Computed values

We ran r²SCAN on CaSc₂ZrO₆ in R3, #146 (+3.6% shear strain between [11-20] and [0001]) and found that its strain energy Es is 3.778 meV per atom and its stress in shear is 2.685 GPa. We ran rVV10 on Sn₂HfSiO₆ in R3, #146 (-1% biaxial strain in the (0001) plane) and found that its strain energy Es is 2.302 meV per atom and its average in-plane stress (σxx + σyy)/2 (tensile > 0) is -2.378 GPa. When ordered Mn₃In₀.₅Ga₀.₅C in Fm3̄m, #225 (+1% uniaxial strain along [001]) is calculated with PET-OMat-S (machine-learned potential), the strain energy Es is 0.767 meV per atom and the longitudinal stress in uniaxial tension (+) or compression (−) is 2.005 GPa. When ordered Al₁.₅Ga₀.₅O₃ in Pc, #7 (-1% uniaxial strain along [010]) is calculated with PET-OMat-S (machine-learned potential), the strain energy Es is 0.981 meV per atom and the longitudinal stress in uniaxial tension (+) or compression (−) is -3.587 GPa. When ordered Hg₀.₅Zn₀.₅S₀.₅Se₀.₅ in R3m, #160 (-0.5% biaxial strain in the (0001) plane) is calculated with Stillinger-Weber (force field), the strain energy Es is 0.437 meV per atom and the average in-plane stress (σxx + σyy)/2 (tensile > 0) is -0.583 GPa. When Al₃PAs₂ in I4̄m2, #119 (+2% biaxial strain in the (001) plane) is calculated with PBEsol, the strain energy Es is 5.971 meV per atom and the average in-plane stress (σxx + σyy)/2 (tensile > 0) is 2.139 GPa. When GaBNAs in P6̄m2, #187 (+1% biaxial strain in the (0001) plane) is calculated with rev-vdW-DF2, the strain energy Es is 4.508 meV per atom and the average in-plane stress (σxx + σyy)/2 (tensile > 0) is 4.708 GPa. We ran r²SCAN on Cr3Si in Pm-3n (-2% biaxial strain in the (111) plane) (remark: doubtful) and found that its strain energy Es is 15.46 meV per atom. We ran r2SCAN+D3(BJ) on Mg₂SiO₄ (magnesium orthosilicate) in P3̄m1, #164 (+2.4% uniaxial strain along [1-100]) and found that its strain energy Es is 2.583 meV per atom and its longitudinal stress in uniaxial tension (+) or compression (−) is 3.231 GPa. We ran PBEsol on ordered LaBr₂I₀.₅Cl₀.₅ in Amm2, #38 (+3.6% shear strain between [010] and [100]) and found that its strain energy Es is 2.545 meV per atom and its stress in shear is 0.700 GPa. We ran PBEsol on stannite Cu₂CdSnTe₄ (+1.6% uniaxial strain along [001]) and found that its strain energy Es is 0.840 meV per atom and its longitudinal stress in uniaxial tension (+) or compression (−) is 0.583 GPa. When AlZn₃ in R3̄m, #166 (+3% biaxial strain in the (0001) plane) is calculated with HSE06 (remark: doubtful: differences from other cells or methods may come from unequal k-meshes, smearings or other settings), the strain energy Es is 12.41 meV per atom and the average in-plane stress (σxx + σyy)/2 (tensile > 0) is 3.845 GPa. When RbCaSbI₆ in P312, #149 (+0.75% biaxial strain in the (0001) plane) is calculated with SG4, the strain energy Es is 0.241 meV per atom and the average in-plane stress (σxx + σyy)/2 (tensile > 0) is 0.107 GPa. We ran r²SCAN on CdSnSiO₅ in C2/c, #15 (-2.4% uniaxial strain along [001]) and found that its strain energy Es is 4.204 meV per atom and its longitudinal stress in uniaxial tension (+) or compression (−) is -4.660 GPa. We ran PET-MAD-S 1.6 (machine-learned potential) on Zn₂GaPN₄ in I4̄, #82 (+3% biaxial strain in the (001) plane) and found that its strain energy Es is 13.93 meV per atom and its average in-plane stress (σxx + σyy)/2 (tensile > 0) is 6.815 GPa. We ran mBEEF on MgTe (magnesium telluride) in R3m, #160 (+1% biaxial strain in the (0001) plane, other dimensions held) and found that its strain energy Es is 1.843 meV per atom and its average in-plane stress (σxx + σyy)/2 (tensile > 0) is 0.869 GPa.